r2SCAN with HSE06 band edges predicts that vanadium-site Si (Si_{V}) in AlVO4 (aluminium vanadate) [I-4, tetragonal] (at the allowed chemical potentials that minimize its formation energy) (remark: further charges may be stable) has a ΔE_f(q = 0) with the Fermi energy at the VBM of 1.69 eV and a ΔE_f(q = -1) with the Fermi energy at the VBM of 4.08 eV.
r2SCAN+rVV10 with HSE06 band edges gives O-site F (F_{O}) in laurionite-type barium hydroxide iodide (at the allowed chemical potentials that minimize its formation energy) a ΔE_f(q = +1) with the Fermi energy at the VBM of -0.23 eV.
r2SCAN with HSE06 band edges predicts that O-site Cl (Cl_{O}) in Sr4Cu2O7 [P21/c, monoclinic] (4e site (0.31, 0.73, 0.19), in equilibrium with the decomposition products of the host) (remark: further charges may be stable) has a ΔE_f(q = +1) with the Fermi energy at the VBM of 0.36 eV.
r2SCAN with HSE06 band edges gives interstitial O (O_{i}) in Hf3TiO8 [P-1, triclinic] (at the allowed chemical potentials that minimize its formation energy) a ΔE_f(q = +2) with the Fermi energy at the VBM of 0.95 eV.
r2SCAN with HSE06 band edges predicts that Ba-site La (La_{Ba}) in BaCu2O2 [I41/amd, tetragonal] (at the allowed chemical potentials that minimize its formation energy) (remark: further charges may be stable) has a ΔE_f(q = +1) with the Fermi energy at the VBM of 0.04 eV, a ΔE_f(q = 0) with the Fermi energy at the VBM of 2.60 eV and a ΔE_f(q = -1) with the Fermi energy at the VBM of 5.83 eV.
r2SCAN with HSE06 band edges gives Bi on the vanadium site (Bi_{V}) in tetragonal scheelite BVO (at the allowed chemical potentials that minimize its formation energy) (remark: further charges may be stable) a ΔE_f(q = 0) with the Fermi energy at the VBM of 1.96 eV, a ΔE_f(q = -1) with the Fermi energy at the VBM of 3.69 eV and a ΔE_f(q = -2) with the Fermi energy at the VBM of 5.24 eV.
r2SCAN with HSE06 band edges predicts that Cd on Ba's site in Ba3CdTa2O9 [P-3m1] (site 1a at 0 0 0, in the growth that favours it most) has a ΔE_f(q = +1) with the Fermi energy at the VBM of 0.31 eV.
r2SCAN with HSE06 band edges predicts that Ba on Bi's site in Ba2BiSbO6 [C2/m] (in the growth that favours it most) has a ΔE_f(q = 0) with the Fermi energy at the VBM of 0.95 eV and a ΔE_f(q = -1) with the Fermi energy at the VBM of 0.96 eV.
r2SCAN with HSE06 band edges predicts that B-site Si (Si_{B}) in calcite-type indium borate [R-3c, rhombohedral] (at the allowed chemical potentials that minimize its formation energy) (remark: further charges may be stable) has a ΔE_f(q = +1) with the Fermi energy at the VBM of -1.10 eV.
r2SCAN+rVV10 with HSE06 band edges gives Cl on O's site in C10H10Na2O8S2 [P21/c] (site 4e at 0.09 0.08 0.8, in equilibrium with the phases into which the crystal would decompose) (remark: further charges may be stable) a ΔE_f(q = +1) with the Fermi energy at the VBM of 0.20 eV.
r2SCAN with HSE06 band edges predicts that Ba-site La (La_{Ba}) in BaAg2O2 [I41/amd, tetragonal] (at the chemical potentials of the host's decomposition phases) (remark: further charges may be stable) has a ΔE_f(q = +1) with the Fermi energy at the VBM of -0.36 eV.
r2SCAN with HSE06 band edges gives Ba-site K (K_{Ba}) in BaLa2PdO5 [P4/mbm, tetragonal] (at the allowed chemical potentials that minimize its formation energy) (remark: further charges may be stable) a ΔE_f(q = 0) with the Fermi energy at the VBM of 0.86 eV.
r2SCAN with HSE06 band edges predicts that As on the Hf site (As_{Hf}) in HfAs2O7 (hafnium pyroarsenate) [P21/c, monoclinic] (at the allowed chemical potentials that minimize its formation energy) has a ΔE_f(q = +1) with the Fermi energy at the VBM of -1.79 eV, a ΔE_f(q = 0) with the Fermi energy at the VBM of 1.69 eV and a ΔE_f(q = -1) with the Fermi energy at the VBM of 4.88 eV.
r2SCAN with HSE06 band edges gives Rb on the La site (Rb_{La}) in RbLaW2O8 (rubidium lanthanum tungstate) [C2/m, monoclinic] (at the allowed chemical potentials that minimize its formation energy) a ΔE_f(q = -1) with the Fermi energy at the VBM of 5.43 eV and a ΔE_f(q = -2) with the Fermi energy at the VBM of 6.61 eV.
r2SCAN with HSE06 band edges gives Y-site Cr (Cr_{Y}) in trigonal yttrium oxysulphide (at the allowed chemical potentials that minimize its formation energy) a ΔE_f(q = +2) with the Fermi energy at the VBM of 0.49 eV.
r2SCAN with HSE06 band edges predicts that O-site S (S_{O}) in tetragonal BTO (1b site (0.5, 0.5, 0.04), under growth conditions most favorable to the defect) (remark: By its imaginary polar vibration the perfect crystal would distort at 0 K, and these numbers are for the undistorted form) has a ΔE_f(q = +3) with the Fermi energy at the VBM of -1.12 eV, a ΔE_f(q = +2) with the Fermi energy at the VBM of -0.42 eV and a ΔE_f(q = +1) with the Fermi energy at the VBM of 1.28 eV.
r2SCAN with HSE06 band edges gives Hf-site Co (Co_{Hf}) in polar orthorhombic hafnia [Pca21, orthorhombic] (at the allowed chemical potentials that minimize its formation energy) a ΔE_f(q = -3) with the Fermi energy at the VBM of 11.58 eV.
r2SCAN with HSE06 band edges gives Cl on O's site in Ra2In2O5 [Ima2] (site 8c at 0.14 0.05 0.48, in the growth that favours it most) a ΔE_f(q = +1) with the Fermi energy at the VBM of -0.30 eV.
r2SCAN+rVV10 with HSE06 band edges predicts that Sr-site Gd (Gd_{Sr}) in Sr4As2O [I4/mmm, tetragonal] (Wyckoff position 4c at (0, 0.5, 0), growth conditions giving the defect its lowest formation energy) (remark: further charges may be stable) has a ΔE_f(q = +1) with the Fermi energy at the VBM of -1.43 eV and a ΔE_f(q = 0) with the Fermi energy at the VBM of 0.40 eV.
r2SCAN with HSE06 band edges predicts that Bi-site Sn (Sn_{Bi}) in Bi3TaO7 [P-1, triclinic] (Wyckoff position 2i (0.27, 0.54, 0.87), at the chemical potential limit that most favours the defect) has a ΔE_f(q = +1) with the Fermi energy at the VBM of 0.26 eV.
r2SCAN with HSE06 band edges gives interstitial Y in Y3CuO6 [P-1] (in equilibrium with the phases into which the crystal would decompose) (remark: further charges may be stable) a ΔE_f(q = +3) with the Fermi energy at the VBM of -0.32 eV, a ΔE_f(q = +2) with the Fermi energy at the VBM of 0.36 eV and a ΔE_f(q = +1) with the Fermi energy at the VBM of 2.44 eV.
r2SCAN with HSE06 band edges gives Ba-site Y (Y_{Ba}) in BaLa2PtO5 [P4/mbm, tetragonal] (at the allowed chemical potentials that minimize its formation energy) a ΔE_f(q = +1) with the Fermi energy at the VBM of 1.21 eV, a ΔE_f(q = 0) with the Fermi energy at the VBM of 4.01 eV and a ΔE_f(q = -1) with the Fermi energy at the VBM of 7.09 eV.
r2SCAN+rVV10 with HSE06 band edges gives interstitial K in K3OI [Pm-3m] (in the growth that favours it most) a ΔE_f(q = +1) with the Fermi energy at the VBM of -0.32 eV.
r2SCAN with HSE06 band edges predicts that N-site C (C_{N}) in In3GaN4 [Cm, monoclinic] (2a site at x = 0.43, y = 0, z = 0.1, in equilibrium with the competing phases the host would decompose into) (remark: further charges may be stable) has a ΔE_f(q = +3) with the Fermi energy at the VBM of -0.11 eV and a ΔE_f(q = +2) with the Fermi energy at the VBM of 0.84 eV.